First-principles data

a regular Si-Si bond with added OH near the interface of Si4O5N2 on Si(001) (1.0 Å into the Si from interface 1) was studied in DFT-r2SCAN (remark: one site in one model; a lower structure may be missing; not checked against measurements), where its OH removal energy to a free OH radical with EF at the silicon valence-band maximum equals 4.30 eV and its binding energy relative to an isolated OH radical (positive if bound), EF at the middle of the Si gap equals 3.92 eV.
Within DFT-r2SCAN, scandium trialuminide (Al3Sc) (space group Pm-3m) (L12 structure, P = 4 GPa held constant, [111] uniaxial tension, other stresses relaxed, stress and strain zeroed at the hydrostatic state) is found to have a lateral strain normal to both the tensile axis and [1-10] at 15% elongation of -1.5 %.
the reaction RhCl3* → RhCl2* + Cl* on Si-terminated MnP-type RhSi(011) (axes b < a < c) precovered with 20.2 Rh per nm² (1.58 nm² cell) was studied in RPBE//rev-vdW-DF2 (remark: the saddle is mainly another motion than the bond's breaking), where its transition-state energy relative to the gas-phase reactant equals -3.99 eV.
Within DFT-r2SCAN, an In atom (bonded to 6 O; 3.78 Å from the defect) at an O vacancy (charge 0; the missing O was bonded to 2 In and 2 Ga; nearest metals In at 1.8 Å, Ga at 2.1 Å, Ga at 2.1 Å, In at 2.6 Å and Ga at 3.3 Å) in a-In-Ga-O (cation ratio In:Ga = 1:2) (remark: such values missed their lab check, which had only other elements; a learned potential made the glass) is found to have a ¹¹⁵In NMR quadrupolar coupling parameter C_Q of -260 MHz and an EFG tensor asymmetry of 0.69.